Simulation summary

According to HSE, Cl12 Cs2 Ta1 V1 (space group P2/m) has a mixing energy relative to CsVCl6 and CsTaCl6 in the C2/m structure of 0.744 meV per atom.